Task: estimate the rev-vdW-DF2 result for a sheet of alpha-SnO (space group P4/nmm) (4 layers).
Answer: energy of cleavage 0.4 J m⁻²

Task: estimate the GGA-PBE result for Al2Cu3Ni3 (space group R-3m).
Answer: a-axis lattice constant 4.067 Å, unit-cell edge length c 20.04 Å, ρ_calc 7.301 g/cm³, mean NN distance 2.450 Å and smallest interatomic separation 2.410 Å